Simulation summary

crystal & case & theory & remark & charge state with minimum formation energy at the In$_{0.5}$Ga$_{0.5}$As VBM [e] & thermodynamically stable charge state at E$_{F}$ = E$_{CBM}$ in In$_{0.5}$Ga$_{0.5}$As [e] \\
\hline
substitutional As on the Ga site near the interface of Al$_{2}$O$_{3}$ on cation-terminated In$_{0.5}$Ga$_{0.5}$As(001) & 0.6 Å into the In0.5Ga0.5As from interface 1, the upper cation-terminated (001) face of In0.5Ga0.5As against Al2O3, at a site bonded to 2 As + 2 O & DFT (r2SCAN) & one site in one model; shallow levels aren't counted & 2 & 0.00 \\